Task: estimate the r2SCAN result for YbPd<sub>2</sub>Si in No. 62.
Answer: density of states at the Fermi energy including spin-orbit interaction 1.71 per eV per atom

Q: What does r2SCAN give for Ca<sub>4</sub>Au<sub>3</sub>Ga in No. 25?
A: The density of states at the Fermi energy including spin-orbit interaction is 0.62 per eV per atom.

Q: What does r2SCAN give for CeNi<sub>2</sub>Sn<sub>2</sub> in No. 129?
A: The density of states at the Fermi energy including spin-orbit interaction is 0.66 per eV per atom.

Q: What does r²SCAN+rVV10 give for LaZnSbS in No. 166?
A: The density of states at the Fermi energy including spin-orbit interaction is 0.008 per eV per atom.

Q: What does r2SCAN give for Y<sub>8</sub>IrAu<sub>2</sub> in No. 12?
A: The density of states at the Fermi energy including spin-orbit interaction is 0.56 per eV per atom.

Q: What does r2SCAN give for CoRh<sub>3</sub>Pt<sub>12</sub> in No. 123?
A: The density of states at the Fermi energy including spin-orbit interaction is 1.21 per eV per atom and the spin-orbit-corrected cohesive energy E<sub>coh</sub> is 5.18 eV atom⁻¹.

Task: estimate the r2SCAN result for AgAuSe2 in C2/m.
Answer: density of states at the Fermi energy including spin-orbit interaction 0.13 per eV per atom

Task: estimate the r2SCAN result for NiAgAu<sub>4</sub> in No. 123.
Answer: density of states at the Fermi energy including spin-orbit interaction 0.40 per eV per atom

Task: estimate the r2SCAN result for Sc<sub>2</sub>SnGe in No. 11.
Answer: density of states at the Fermi energy including spin-orbit interaction 0.48 per eV per atom

Q: What does r²SCAN+rVV10 give for Y6GeSi2Te3 in C2/m?
A: The density of states at the Fermi energy including spin-orbit interaction is 0.11 per eV per atom.

Task: estimate the r2SCAN result for Ti<sub>6</sub>TaIn in No. 166.
Answer: density of states at the Fermi energy including spin-orbit interaction 1.00 per eV per atom

Q: What does r2SCAN give for CaAgAu in No. 62?
A: The density of states at the Fermi energy including spin-orbit interaction is 0.36 per eV per atom.